compound	system	theory	remark	result
freestanding ZrO$_2$ membrane with (110) faces and 8 cation layers, derived from the polar oIII polymorph (Pca2_1)	polar axis [001], Cl-substituted surfaces, 1 O per 37 Å² on each face exchanged for 2 Cl apiece	r2SCAN+rVV10	not checked against measurements	mean bond length in cation plane 1 from each surface, averaged over both sides 2.173 Å; mean bond length in cation plane 2 from each surface, averaged over both sides 2.139 Å; mean bond length in cation plane 3 from each surface, averaged over both sides 2.146 Å; mean bond length in cation plane 4 from each surface, averaged over both sides 2.145 Å
freestanding HfO$_2$ membrane with (100) faces and 6 cation layers, derived from the polar oIII polymorph (Pca2_1)	polar axis along c, 1 H$_2$O adsorbed on each surface per 25 Å² cell	r2SCAN+rVV10	not checked against measurements	mean bond length in cation plane 1 from each surface, averaged over both sides 2.103 Å; mean bond length in cation plane 2 from each surface, averaged over both sides 2.125 Å; mean bond length in cation plane 3 from each surface, averaged over both sides 2.129 Å
freestanding Hf$_{0.5}$Zr$_{0.5}$O$_2$ membrane with (001) faces and 12 cation layers, derived from the polar oIII polymorph (Pca2_1)	P ∥ c, alt. Hf/Zr planes, F⁻ ads. on (+) face, O swapped for F on (−) face, 1 each per 26 Å²	r2SCAN+rVV10	not checked against measurements	⟨d$_{bond}$⟩ in cation layer 1 from the P+ face 2.059 Å; ⟨d$_{bond}$⟩ in cation layer 2 from the P+ face 2.147 Å; ⟨d$_{bond}$⟩ in cation layer 3 from the P+ face 2.141 Å; ⟨d$_{bond}$⟩ in cation layer 4 from the P+ face 2.141 Å; ⟨d$_{bond}$⟩ in cation layer 5 from the P+ face 2.140 Å; ⟨d$_{bond}$⟩ in cation layer 6 from the P+ face 2.140 Å